With DFT (r2SCAN), we obtain for La3Pd (Pnma) a real dielectric function ε_1(633 nm) of -13 and an optical dielectric constant (imaginary part, 633 nm) of 17.
With DFT (r2SCAN), we obtain for Ni8In2As (P4/mmm) a real dielectric function ε_1(633 nm) of -11 and an optical dielectric constant (imaginary part, 633 nm) of 17.
With DFT (r2SCAN), we obtain for PdAu2Sn4 (R-3m) a real dielectric function ε_1(633 nm) of -14 and an optical dielectric constant (imaginary part, 633 nm) of 25.
Calculations on Ti9C2O4 (P-3c1) with DFT (r2SCAN) yield a real dielectric function ε_1(633 nm) of 1.1 and an optical dielectric constant (imaginary part, 633 nm) of 18.
Calculations on Ta2NbPd8 (C2/m) with DFT (r2SCAN) yield a real dielectric function ε_1(633 nm) of 9.7 and an optical dielectric constant (imaginary part, 633 nm) of 27.
With DFT (r2SCAN), we obtain for YSc4As5 (Immm) a real dielectric function ε_1(633 nm) of 8.7 and an optical dielectric constant (imaginary part, 633 nm) of 14.
Calculations on Sr2Cu3Au (Fmmm) with DFT (r2SCAN) yield a real dielectric function ε_1(633 nm) of -5.0 and an optical dielectric constant (imaginary part, 633 nm) of 11.
With DFT (r2SCAN), we obtain for UCo (I213) a real dielectric function ε_1(633 nm) of 5.4 and an optical dielectric constant (imaginary part, 633 nm) of 45.